First-principles data

Zn2CdHg2Se2Te3 (P1, #1)
functional: PET-MAD-S 1.6+D3(BJ) (machine-learned potential)
formation energy per atom: -0.5 eV per atom

In6P4SbAs (C222, #21)
functional: DFT-HSE06
formation energy per atom: -0.3 eV per atom

Pb6Te3Se2S (Pmm2, #25)
functional: rev-vdW-DF2
formation energy per atom: -0.5 eV per atom

In4SiCS2 (I-42m, #121)
functional: DFT-r2SCAN
formation energy per atom: -0.1 eV per atom

Zn5SSe3Te (R3m)
functional: MACE-MPA-0 (machine-learned potential)
formation energy per atom: -0.7 eV per atom

RuPd2Ni3GeSi2 (Amm2, #38)
functional: PET-OMat-S (machine-learned potential)
formation energy per atom: -0.5 eV per atom

Zr3MnAl3Si2 (P-62m, #189)
functional: r2SCAN+rVV10
formation energy per atom: -0.6 eV per atom

In4GaAsSb4 (Imm2)
functional: DFT-r2SCAN
formation energy per atom: -0.2 eV per atom